Computed values

r2SCAN meta-GGA predicts that the recoil ejection of H from the surface of pristine Si(100) in the p(2×2) buckled-dimer reconstruction after an uptake of 3.4 HBr nm⁻² (kick along the outward normal to the H atom, which has 1 H-Si bond to the surface and lies 0.62 Å below the highest atom, 1.18 nm² cell at 0 K) has a length of its H-Si bond to the surface (before the kick) of 1.49 Å and a Bader charge of the kicked H (before the kick) of -0.59 e.
HSE06 hybrid DFT gives Nb on Hf's site next to a vacancy of O in monoclinic HfO2 in P21/c (charge 0, spin 1/2, on the O site with 4 Hf at a mean 2.20 Å, about C1 symmetry, nucleus: Nb with 6 O at 2.04 to 2.24 Å, part of the defect and with the most spin) (remark: not checked against measurements) a quadrupole coupling eQVzz/h of ⁹³Nb of -93.2 MHz and a field-gradient asymmetry η of 0.15.
r2SCAN meta-GGA gives an O atom (bonded to 4 Zn; 3.05 Å from the defect) at interstitial H (charge -1; as a hydroxyl; nearest metals Zn at 2.5 Å, Zn at 2.6 Å, Zn at 2.6 Å, Zn at 2.7 Å and In at 2.7 Å) in amorphous In-Zn-O with In:Zn = 1:5 (remark: such values missed their lab check; a learned potential made the glass; it may ionize in a larger cell; metals trap two of the electrons, and in HSE06 such forms are almost never as stable as charge +1; includes a lasting rearrangement of the glass) a quadrupole coupling C_Q of ¹⁷O of 1.40 MHz and a field-gradient asymmetry η of 0.56.
dielectric-dependent range-separated hybrid r2SCAN gives niobium adatom on a free-standing trigonal-prismatic (2H) WS2 monolayer (remark: a charge is only barely stable) a highest stable charge of 2 e and a lowest stable charge of -1 e.